Within PBE0-D3(BJ)/SMD//B3LYP-D4, the HF-aided reaction of Si(NH2)3-NHSiH3 (SiN cluster model) with liquid water to break the Si-N bond (associative pathway, 3 additional explicit waters, etchant concentration 1 mol/L) (remark: this method missed its lab check) is found to have a ΔGRC relative to isolated reactants (T = 25 °C) of -9.8 kJ/mol, a free energy of the Si–O bond-forming transition state TS1 relative to the isolated reactants at 25 °C of 25.7 kJ/mol, a free-energy difference at 25 °C (first intermediate, an adduct, minus separated reactants) of 19.3 kJ/mol, a relative free energy at 25 °C of the adduct formed as the second intermediate, with the sum of the isolated reactants set to zero of -6.9 kJ/mol, a Gibbs free energy of TS3 (H transfer) relative to the separated reactants at 25 °C of 8.7 kJ/mol and a Gibbs energy of the third reaction intermediate (adduct) minus the summed Gibbs energies of the individual reactants at 25 °C of -25.2 kJ/mol. the wet chemical oxidation of the Ge-Si bond in SiGe (cluster model Ge(SiH3)F2-SiH3) by HO2⁻ in water (multistep oxidation in 1 M etchant with 3 extra explicit solvent waters) was studied in ωB97M-V/SMD//B3LYP-D4 (remark: this method missed its lab check), where its ΔGRC relative to isolated reactants (T = 25 °C) equals 8.6 kJ/mol, its free-energy difference at 25 °C (first intermediate, an adduct, minus separated reactants) equals -31.7 kJ/mol, its Gibbs energy of the second transition state relative to the separated reactants (Si-O forms, Ge-Si breaks and Ge-O breaks, 25 °C) equals 20.0 kJ/mol, its free energy of INT2 (bond broken, no replacement group bound) with respect to the isolated reactants at 25 °C equals -51.6 kJ/mol, its Gibbs energy of the third transition state relative to the separated reactants (Ge-O forms and O-O breaks, 25 °C) equals -7.5 kJ/mol and its free energy of the product complex with respect to the isolated reactants at 25 °C equals -507.0 kJ/mol. HF attack with Si–N bond breaking at the Si(NH2)2-NH site of a Si(NH2)2NH(SiH2NH)3 ring cluster representing silicon nitride in aqueous medium (associative pathway, 3 additional explicit waters, etchant concentration 1 mol/L) was studied in r2SCAN-D4/SMD//B3LYP-D4 (remark: this method missed its lab check), where its ΔGRC relative to isolated reactants (T = 25 °C) equals -1.3 kJ/mol, its free energy of the Si–F bond-forming transition state TS1 relative to the isolated reactants at 25 °C equals 16.6 kJ/mol, its free-energy difference at 25 °C (first intermediate, an adduct, minus separated reactants) equals -51.0 kJ/mol, its relative free energy at 25 °C of the adduct formed as the second intermediate, with the sum of the isolated reactants set to zero equals 1.3 kJ/mol, its Gibbs free energy of TS3 (H transfer) relative to the separated reactants at 25 °C equals 0.6 kJ/mol and its Gibbs energy of the third reaction intermediate (adduct) minus the summed Gibbs energies of the individual reactants at 25 °C equals 0.6 kJ/mol. In-As cleavage by aqueous acetic acid in an In(OH)2(H2O)-AsH2 cluster representing InAs (extra explicit waters: 3, etchant: 1 M, path: new group binds to the metal first) was studied in r2SCAN-D4/SMD//B3LYP-D4 (remark: this method missed its lab check; includes the metal's uptake of water; the metal may hold too few waters), where its ΔGRC relative to isolated reactants (T = 25 °C) equals -26.8 kJ/mol, its free energy of the In–O bond-forming transition state TS1 relative to the isolated reactants at 25 °C equals -14.1 kJ/mol, its ΔG(INT1) at 25 °C relative to separated reactants (scissile bond intact, incoming non-water ligand coordinated to the metal) equals -43.4 kJ/mol, its Gibbs energy change from the separated reactants to transition state 2 (formation of the In–O bond accompanied by hydrogen transfer) at 25 °C equals 42.0 kJ/mol, its Gibbs free energy of the second intermediate (bond intact, new non-water ligand on the metal) relative to the separated reactants at 25 °C equals -5.7 kJ/mol and its free energy of the third transition state (In-O bond breaking) with respect to the isolated reactants at 25 °C equals 34.7 kJ/mol.